Calculations on Ge substituting for P in wurtzite AlP (space group P63mc) (1 in 18) with revTPSS (remark: doubtful: it includes the strain energy of another functional's geometry) yield a substitution energy of 2.51 eV.
With GGA-PBE, we obtain for Cu1 In1 O2(11-20) (space group R3m, no. 160) (3.5 Å thick film) an electron affinity of 4.35 eV.
With GGA-PBEsol, we obtain for a (001) film of Br1 Li1 (roughly 14 angstroms thick) an electron affinity of 1.66 eV.
With GGA-PBEsol, we obtain for chalcopyrite LiInTe2(110) (space group I-42d, no. 122) (6.9 Å thick film) an electron affinity of 3.83 eV.